DFT results

| formula | symmetry | method | remark | result |
|---|---|---|---|---|
| B1 sodium hydride (100) with a rhombohedral RbTbS2(0001) overlayer | - | r2SCAN+rVV10 with HSE06 band edges | 4f levels left out | valence band offset E_v(film) − E_v(substrate) 2.25 eV; conduction band offset E_c(film) − E_c(substrate) 0.482 eV |
| MgCu2-type NdPt2(100)/orthorhombic copper monotelluride (001) stack | - | r2SCAN+rVV10 | - | work of separation 1.82 J/m²; shortest distance across the interface 2.54 Å; ΔΦ (film relative to the substrate) -1.98 eV |
| trigonal platinum diselenide (0001)/orthorhombic aluminum tantalate (010) stack | - | r2SCAN+rVV10 with HSE06 band edges | this method failed a lab check: a barrier's change between two metals on one substrate | Schottky barrier height for electrons 2.72 eV; Schottky barrier height for holes 2.27 eV |
| Li2Mg2Ga | Cmcm, #63 | DFT-r2SCAN | - | magnetization M 0.00 Bohr magnetons per atom |
| cubic gallium arsenide (111)B with a hexagonal molybdenum disulfide (0001) overlayer, coincidence cell 2 | - | r2SCAN+rVV10 with HSE06 band edges | - | valence band offset E_v(film) − E_v(substrate) -0.877 eV; conduction band offset E_c(film) − E_c(substrate) -0.736 eV |
| I4/mmm MoSi2(110) on P-4m2 InGaP2(100) [zincblende (110)] | - | r2SCAN+rVV10 | - | shortest distance across the interface 2.27 Å; interface dipole Δ -0.692 eV |
| hexagonal molybdenum diselenide (0001) with a chalcopyrite CuBS2(110) overlayer, coincidence cell 2 | - | r2SCAN+rVV10 with HSE06 band edges | - | valence band offset E_v(film) − E_v(substrate) -0.673 eV; conduction band offset E_c(film) − E_c(substrate) 0.662 eV |
| I-42d CuInS2(110) on F-43m LuNiSb(110) | - | r2SCAN+rVV10 with HSE06 band edges | - | valence band offset E_v(film) − E_v(substrate) -0.952 eV; conduction band offset E_c(film) − E_c(substrate) -0.108 eV |